compound  space group  theory  MFP above which phonons contribute half of κL at 300 K from the Boltzmann transport equation with r²SCAN+U [nm]  r2SCAN+U BTE 4ph share of heat-carrying phonon scattering at T = 300 K [%]  Δκ_lat/κ_lat on full isotopic enrichment of every element (r2SCAN+U, 300 K) [%]
tetragonal ZnNi2O4  No. 88  r2SCAN+U  111.5  2.6  2.7